Computed values

[transition-state theory on r2SCAN+rVV10] clean Ru(0001), tetrakis(tert-butoxo)hafnium adsorbed on a full inhibitor layer of trimethoxy(propyl)silane (bound by Si(nPr)(OMe)3 → SiC6H15O3* + ½ H2; 1.9 per nm²), 1.57 nm² cell (remark: not checked against measurements; with estimated vibrations): activation energy for molecular desorption from the Arrhenius equation at 250 °C = 0.90 eV, log10 of the pre-exponential factor for molecular desorption in s⁻¹ at 250 °C = 20.8, 150 °C rate constant for desorption as the intact molecule, as log10(k/s⁻¹) = 10.1, 250 °C rate constant for desorption as the intact molecule, as log10(k/s⁻¹) = 12.1
[transition-state theory on r2SCAN+rVV10] hydroxylated m-ZrO2(-111), bridging OH coverage 4.5 nm⁻², tricarbonyl(trimethylenemethane)ruthenium adsorbed on a full inhibitor layer of 3-hexyne (bound by hexyne + H* → C6H11*; 3.0 per nm²), 1.33 nm² cell, gas at 10 Pa (remark: not checked against measurements; with estimated vibrations): log10 θ_mol,eq (fractional, non-reactive) at 250 °C = -10.0